First-principles data

We ran HSE06-D3(BJ) on r²SCAN+rVV10 geometries on an antiparallel bilayer of H-WTe2 on GaS in AbbA AcA stacking (sites lettered from the bottom, anions in capitals, strained to a common lattice) (remark: not checked against measurements; sensitive to the layer spacing, which this method didn't relax) and found that its stacking energy relative to AbbA BaB is 123.83 meV per unit cell.